At the PBEsol ΔSCF on r2SCAN+rVV10 geometries level, a C atom (bonded to 3 H and C) of intact adsorbed EtOH on a-Si3N4 with 4.3 F/nm² and 4.3 NH/nm² (areal coverage of 0.86 per square nanometer) (remark: its lab check passed, but had no case like this; one small patch, and a learned potential made the glass; the surface is metastable, as it has a lower form) shows a binding energy E_b of the carbon 1s level with respect to the vacuum level of the surface without adsorbates (calibrated to one measured line) of 290.72 eV.